Computed values

At the HSE06 ΔSCF on r²SCAN+rVV10 geometries level, a surface In atom (bonded to 5 O, and to O of the adsorbate; 1.4 Å below the adsorbate-free surface's top heavy atom; one of 2 alike) beside the adsorbed product of the step O-H* + Ti(OiPr)4 → O-Ti(OiPr)3* + iPrOH on hydroxyl-terminated bixbyite In2O3(111) with 3.4 bridging OH groups per square nanometer (coverage 0.56 per nm²) (remark: its lab check passed, but had no case like this; its calibration, in a metal, may not carry over; the product may have lower forms) shows a core-level In 3d5/2 binding energy (from the vacuum level of the adsorbate-free surface, calibrated to one measured line) of 448.44 eV.